DFT results

With rev-vdW-DF2, we obtain for AlCl3 adsorbed on bare Ru(0001) (coverage 0.99 per nm², intact) (remark: the same calculation in r2SCAN+rVV10 missed its lab check; counts from the monomer, though the vapour can be largely dimers; at best metastable, as a reacted form is lower in r2SCAN+rVV10) an adsorbate binding energy Eb (more negative = stronger binding) of -2.34 eV.
Calculations on Hf on In's site next to a vacancy of Ga in InGaZnO4 (space group P2/m) (with its cations ordered, in its lowest form at each charge) with HSE (remark: not checked against measurements) yield an E_f(strained) − E_f(unstrained) for q = -2 at EF = E_VBM, hydrostatic ΔV/V0 = -1.5% of 16 meV, an E_f(strained) − E_f(unstrained) for q = -2 at EF = E_VBM, hydrostatic ΔV/V0 = +1.5% of -56 meV, a strain-induced shift in formation energy under -2% in-plane biaxial strain on (001), q = -2, EF = E_VBM of 379 meV, a strain-induced shift in formation energy under +2% in-plane biaxial strain on (001), q = -2, EF = E_VBM of -508 meV, a change in defect formation energy at -1% strain under uniaxial stress along [100], charge state -2, Fermi level at the VBM of 28 meV and a change in defect formation energy at +1% strain under uniaxial stress along [100], charge state -2, Fermi level at the VBM of -36 meV.
Calculations on a single gas-phase pair of neutral Co and Se atoms (lowest state found, V(r)/(Z_1Z_2e²/4πε_0r)) with scalar-relativistic r²SCAN (remark: not checked against measurements) yield a Coulomb screening factor for atoms 0.6 Å apart of 0.0370, a Coulomb screening factor for atoms 0.7 Å apart of 0.0251 and a Coulomb screening factor for atoms 0.8 Å apart of 0.0170.
Calculations on the ligand transfer F* + HBr → Br* + HF, which hands Br to a top Zn atom (originally bonded to 5 F) on (110) facet of ZnF2 (surface unit cell of 1.65 nm²) with r²SCAN+rVV10 yield a product-state length of the new Br-Zn bond of 2.65 angstrom.